First-principles data

Q: What does DFT-r2SCAN give for Sr6Al7O16 in I-43d?
A: The bulk modulus B_0 is 100 GPa.

Q: What does DFT-r2SCAN give for KPtN in P42/mmc?
A: The bulk modulus B_0 is 75 GPa.

Task: estimate the r2SCAN+rVV10 result for BaPt5 in P6/mmm.
Answer: bulk modulus B_0 174 GPa

Task: estimate the r2SCAN+rVV10 result for SrSb2P in C2/m.
Answer: bulk modulus B_0 38 GPa

Q: What does DFT-r2SCAN give for Zr4CaN5 in I4/m, tetragonal?
A: The bulk modulus B_0 is 232 GPa.

Task: estimate the DFT-r2SCAN result for Sn6Mn6La in P6/mmm, hexagonal.
Answer: bulk modulus B_0 58 GPa

In experiments on ZrO2 (phase not stated), the bulk modulus is 212 GPa.
Q: What does DFT-r2SCAN give for tetragonal zirconia?
A: The bulk modulus B_0 is 188 GPa.

Task: estimate the DFT-r2SCAN result for ZrCuAgTe3 in C2/m, monoclinic.
Answer: bulk modulus B_0 40 GPa